## rhombohedral In3Ga4As7 [R3, No. 146], neutral vacancy on the arsenic sublattice (site 1 of 3), 28-atom cell
r2SCAN meta-GGA results
mean outward relaxation of the nearest neighbours around the defect: -0.202 Å
maximum displacement of a host atom from its unrelaxed position: 0.776 Å

## orthorhombic Pb2CdSnS4 [Pmm2, No. 25], neutral tin-on-cadmium antisite, 32-atom cell, from the pure elements
r2SCAN+rVV10+SOC results
defect formation enthalpy ΔH_f: 0.58 eV